Simulation summary

α-cristobalite SiO2(101) with 4.9 single silanols per nm², band of the bend of OH bonded to Zr (mixed with the motion of the slab's own bonds; torsion of OH bonded to Si; one mode per cell) at the reacting site before the step Zr-O-H* + HfCl4 → Zr-O-HfCl3* + HCl (earlier: ZrCl4 binds at O-H and loses Cl as HCl, then H2O replaces the grafted group's Cl with OH, releasing HCl (three times)), 1.6 nm² cell
functional: rev-vdW-DF2
remark: not checked against measurements; less sure, as it couples to atoms that were held
infrared intensity (per cell, field normal to the surface): 0.0 km/mol

the reaction NiCp(NO)* → Ni(Cp)* + NO* on Si-terminated NiSi2(111) precovered with 7.8 Cl per nm², 1.15 nm² cell
functional: r2SCAN+rVV10//rev-vdW-DF2
remark: the same calculation in rev-vdW-DF2 missed its lab check on clean surfaces' barriers; the surface itself rearranges; the layer rearranges into a higher form than its reference, and a lower one may exist; any barrier to entering the layer is left out; only an estimate, as no saddle converged
energy of the transition state relative to the gas-phase reactant: 0.49 eV

1st intermediate of Si-O cleavage by aq. HF2⁻ (Si(OSiH3)F2-OSiH3, cluster model for SiO2), 2 further explicit waters, etchant at 1 mol/L, associative path; at this point: adduct
functional: B3LYP-D4/C-PCM
Si-O distance (bond to the leaving group): 1.670 Å

AlN [P63mc, No. 186], Ge replacing Al at a mixed edge–screw threading dislocation with an a+c Burgers vector, b = (1/3)⟨11-23⟩, u = [0001], gliding on (1-100), lowest-energy core of those found, linear defect density 1/(10.0 Å)
functional: r²SCAN
remark: this method missed its lab check in Si; may not be converged with the cell's size
binding energy to the dislocation (positive if they attract, Fermi level 0.9 eV above the valence band): 0.53 eV
binding energy to the dislocation (positive if they attract, Fermi level 3.58 eV above the valence band): 2.91 eV

sphalerite-type AlN with Mg and Sn occupying 8.33% and 8.33% of the cation sublattice, respectively, fully relaxed Al40Mg4Sn4N48 supercell, one special quasi-random structure
functional: r2SCAN+rVV10
mean Bader charge of Al: 2.49 e
mean Bader charge of Sn: 1.99 e
mean Bader charge of Mg: 1.69 e
mean Bader charge of N: -2.38 e

vacancy-compensated La-doped Pca2₁ ZrO2, La on 6.25% of cation sites and vacancies on 1.56% of O sites, 0% biaxial strain relative to the polar phase's (111) plane, lowest-energy orientation for this phase, one Zr30La2O63 SQS cell
functional: PBEsol
remark: not checked against measurements
shortest edge of the pseudocubic cell: 5.078 Å
middle edge of the pseudocubic cell: 5.122 Å
longest edge of the pseudocubic cell: 5.281 Å

coherent, periodic (111) multilayer of perovskite-phase BaTiO3 and BaSnO3, repeated bilayers of 3 and 1 cation planes, free of stress, C2 symmetry, pseudocubic axes a, b, c from shortest to longest
functional: PBEsol on r2SCAN+rVV10 geometries
remark: not checked against measurements
mean Born effective charge of Ba along a: 2.77 e
mean Born effective charge of Ba along b: 2.79 e
mean Born effective charge of Ba along c: 2.79 e
mean Born effective charge of Ti along a: 6.67 e
mean Born effective charge of Ti along b: 6.33 e
mean Born effective charge of Ti along c: 6.33 e

otherwise H-covered GaN(0001), reaction Zn(C2H5)2(g) + NH2* → NH(ZnC2H5)* + C2H6(g) (exchange with a surface group; the two bonds swap partners) at a surface Ga atom, H on three top atoms in four, a neighbouring Ga bears H, 1.05 nm² cell
functional: r2SCAN+rVV10
remark: the saddle covers only a later part of the step; the surface rearranged as it relaxed
Bader charge of the reacting N atom at the transition state: -1.40 e
Bader charge of the reacting H atom at the transition state: 0.32 e
Bader charge of the reacting Zn atom at the transition state: 0.91 e
Bader charge of the reacting C atom at the transition state: -0.41 e

4H-SiC [P63mc, No. 186], La_Si center, 1×10²⁰ neutral defects per cm³ on Si k sites of the 4H polytype, 1 unpaired electron each
functional: PBEsol (partly with r2SCAN force constants) + T-matrix and Boltzmann transport
remark: the same calculation in r2SCAN missed its lab check; leaves out scattering by the defect's spin or reorientation; from a small supercell, whose images affect the defect strongly; the force constants are rough; sensitive to a small gap between the defect's levels
mean phonon-defect scattering rate from the mass change alone (2 THz): 1.8 ns⁻¹
mean phonon-defect scattering rate from the mass change alone (3 THz): 17 ns⁻¹
mean phonon-defect scattering rate from the mass change alone (4 THz): 180 ns⁻¹
mean phonon-defect scattering rate from the mass change alone (6 THz): 170 ns⁻¹
mean phonon-defect scattering rate from the mass change alone (8 THz): 64 ns⁻¹
mean phonon-defect scattering rate from the mass change alone (12 THz): 65 ns⁻¹

Nb4N3 [I4/mmm], dissolved Ta, rich limits set by the pure elements or spontaneous vacancies, ignoring other compounds
functional: RPBE on r2SCAN geometries
remark: the same calculation in r2SCAN missed its lab check
equilibrium activation energy of diffusion by Nb vacancies, from its most stable site (Nb-rich): 4.61 eV
equilibrium activation energy of diffusion by Nb vacancies, from its most stable site (N-rich): 3.24 eV

Ag (single atom) / free-standing pristine 1L InSe
functional: r2SCAN+rVV10
remark: not checked against measurements
barrier to pass through the sheet from its deepest site: 0.92 eV

HfZrO4 [Pc, No. 7], nearest-neighbor C_O–Ga_Hf pair, polar orthorhombic phase, Hf and Zr in alternate (001) planes, charge 0, spin 1/2, on the O site with 2 Hf and 1 Zr at a mean 2.11 Å, about C1 symmetry, nucleus: Hf with 7 O at 2.09 to 2.29 Å, 3.06 Å from the atom with the most spin
functional: r2SCAN on HSE06 geometries
remark: this charge is never the stable one
net spin on the atom (in its Voronoi cell): 0.008 electrons